Cu substituting for Si at the coincidence interface of Si-terminated CoSi2(111) with Ru(0001), one solute atom per 0.86 nm², matched at 7:13 surface cells, rotated by 5.2°, Ru strained by 2% and 2% by DFT (PBEsol) (remark: the same calculation in r2SCAN missed its lab check; an idealized interface, with no sites tried inside the Ru; the conductor would break within itself first) => Rice-Wang change in work of separation per solute atom, solute on the Ru fracture surface (negative if embrittling) 1.58 eV
3C-carborundum, substitutional Zn on the Si site (Zn_Si), 3C polytype, charge -1, spin 1/2, about C3v symmetry, nucleus: C with 3 Si at 1.82 to 1.84 Å and 1 Zn at 2.01 Å, 3.36 Å from the atom with the most spin, mean of 3 alike by hybrid DFT (HSE06) => isotropic HFCC for ¹³C 5.23 MHz, dipolar part of the ¹³C hyperfine interaction, (A∥ − A_iso)/2 5.03 MHz, net spin within the atom's Voronoi cell 0.046 electrons, site-projected net spin of s character (PAW sphere) 0.002 electrons, p-orbital spin population in the atom's PAW sphere 0.026 electrons
beta-Ga2O3 (C2/m), Fe on Ga's site next to interstitial Li, in its lowest form at each charge by DFT (r2SCAN) (remark: the pair may not be bound; the supercell may bias an open shell's anisotropy; not checked against measurements) => algebraically smallest eigenvalue of P_ij, the elastic dipole tensor, in the +2 charge state with E_F at the valence-band edge (positive if the crystal expands) 0.5 eV, middle of the three eigenvalues of the elastic dipole P, charge state q = +2, Fermi level pinned at the VBM, P > 0 for expansion 6.7 eV, maximum principal elastic dipole, charge +2, E_F − E_VBM = 0 (positive for expansion) 9.6 eV
In-Zn-O in the amorphous phase (In:Zn at. ratio 1:1), Zn atom (bonded to 4 O; 3.90 Å from the defect) at an O vacancy holding two H (charge 0; as two H on metals; the missing O was bonded to 3 In; nearest metals In at 1.9 Å, In at 2.3 Å, In at 2.4 Å, Zn at 3.2 Å and Zn at 3.3 Å) by DFT (r2SCAN) (remark: such values missed their lab check; a learned potential made the glass; includes a lasting rearrangement of the glass) => ⁶⁷Zn C_Q 35.4 MHz, EFG asymmetry parameter η 0.16
In-Zn-O in the amorphous phase (In:Zn at. ratio 5:1), In atom (with a share of the trapped electrons; neighbours O at 2.05, 2.19 and 2.34 Å; nearest metal In at 2.97 Å; 2.4 Å from the defect) at interstitial H (charge -1; as a hydroxyl; nearest metals Zn at 2.2 Å, In at 2.4 Å, In at 2.5 Å, In at 2.7 Å and In at 3.1 Å) by HSE06 on r2SCAN geometries (remark: such values missed their lab check, which had only other elements; a learned potential made the glass; the structure isn't a minimum in HSE06; it may ionize in a larger cell; metals trap two of the electrons, and in HSE06 such forms are almost never as stable as charge +1; includes a lasting rearrangement of the glass) => ¹¹⁵In NMR quadrupolar coupling parameter C_Q -431 MHz, EFG asymmetry parameter η 0.47
o-hafnium dioxide (Pca21, #29), H–N complex (H_i–N_O), charge -1, spin 1/2, on the O site with 3 Hf at a mean 2.10 Å, about C1 symmetry, nucleus: O with 3 Hf at 2.02 to 2.18 Å, 3.59 Å from the atom with the most spin by PBEsol on HSE06 geometries (remark: this charge is never the stable one; the electron may be partly the host's own) => isotropic ¹⁷O hyperfine constant A_iso -18.6 MHz, ¹⁷O dipolar hyperfine coupling T (A∥ = a_iso + 2T) -3.85 MHz, electric quadrupole interaction constant eQV_zz/h of O-17 1.50 MHz, net spin within the atom's Voronoi cell 0.063 electrons
moly disilicide (MoSi2) (I4/mmm, #139), brittle cleavage along a (001) sheet of Pd solutes occupying Mo lattice sites, C11b-type structure, Pd coverage 2.44 nm⁻² (1 per 4 in-plane primitive cells), neutral supercell, cut across a 1.33 Å interplanar gap, both faces Si-terminated by r2SCAN+rVV10 on r2SCAN geometries (remark: not checked against measurements) => change in rigid work of separation per Pd atom relative to the pure crystal -1.88 eV, peak cohesive stress in unrelaxed cleavage, approximated by the stress at r2SCAN's peak-stress opening 32.7 GPa, relative shift of the maximum traction from the pure-crystal value, estimated at the opening of maximum traction in r2SCAN -10.1 %
amorphous In-Ga-Zn-O (In:Ga:Zn = 2:3:1), In atom (neighbours O at 2.06, 2.19, 2.21 and 2.39 Å; H at 1.77 Å; nearest metal Zn at 3.18 Å; 1.72 Å from the defect) at an O vacancy holding one H (charge +1; as H on metal; the missing O was bonded to 1 In, 1 Ga and 1 Zn; nearest metals In at 1.7 Å, Zn at 2.1 Å, Ga at 2.4 Å, In at 3.2 Å and In at 3.4 Å) by r2SCAN ΔSCF (remark: not checked against measurements; a learned potential made the glass; includes a lasting rearrangement of the glass; without the cell's charged background, about 0.2 eV higher per unit of positive charge) => In 3d core-level binding energy shift relative to the In average in the defect-free film 0.34 eV
zirconium orthosilicate (ZrSiO4) (I41/amd, #141), missing Si atom (v_Si), total magnetic moment 0 μB for q = -2 and 1 μB for q = -3, metastable configuration at q = -2 by DFT (r2SCAN) (remark: one charge is never the lowest (negative U); a lower electronic state was found; the carrier changes its orbital on the way; one vibration describes it poorly; from an extrapolated curve; such barriers missed their lab check, and real ones can be far lower) => classical thermal barrier for electron capture from the 1D configuration-coordinate model, starting charge state -2 0.03 eV
V_N–2H complex near the interface of Si3N4 on the polar GaN faces, interface 1, GaN (0001) (Ga face)/amorphous Si3N4, d = 1.5 Å into the Si3N4 by hybrid DFT (HSE06) (remark: one site in one model; its rebonding leaves an atom further out short of a bond; this method missed its lab check) => isotropic part of the 29Si hyperfine tensor at the atom with the largest spin, charge state 0 -1022.8 MHz
Ge(111), with one H on each top Ge atom, reaction Ge-H* + Ti(NMe2)4 → Ge-Ti(NMe2)3* + HNMe2 (ligand exchange on a hydrogen-ended surface), 1.25 nm² surface cell by HSE06-D3(BJ)//r2SCAN+rVV10 (remark: not checked against measurements) => energy change on going from the separated reactants to the separated products -0.61 eV
S-doped Ge (Fd-3m, 3.4×10²⁰ cm⁻³, 0.781 at.% substitutional S), neutral dopants on a regular lattice, r2SCAN cell of the dopant-free crystal, SOC off, L valley used for the CBM by DFT (r2SCAN) (remark: not checked against measurements; its carriers are neither clearly free nor bound) => undoped-host Γ-valley offset E_Γ − E_c -0.062 eV, doping-induced change in the conduction valley offset E_Γ − E_c -0.026 eV, Δ-valley energy at 0.81 Γ–X relative to the CBM (undoped) 0.346 eV, shift in CB valley position relative to E_C after doping, at 0.81 of the distance from the zone center to X 0.126 eV